Simulation summary

Cu_5 on α-cristobalite SiO$_2$(101) with 4.9 Cl/nm², lowest-energy flat-lying configuration by r²SCAN+rVV10 (remark: the flat form isn't level) => minimum Cu-Cu interatomic distance in the cluster 2.30 angstrom, shortest distance to a surface Cl atom 2.39 angstrom, net atomic charge summed over the cluster, Bader method 0.04 e, net Hirshfeld spin moment of the cluster 0.8 Bohr magnetons, cluster/support interaction energy with the isolated cluster kept at its adsorbed geometry (positive for attraction) 1.05 eV